| crystal | space group | functional | result |
|---|---|---|---|
| Hf7Ba2O16 | R-3 | DFT (r2SCAN) | κL along the highest-κ direction at 300 K (r2SCAN, BTE) 6.12 W m⁻¹ K⁻¹ |
| Ca3SbO | Pm-3m | DFT (r2SCAN) | magnetization M 0.00 μB per atom |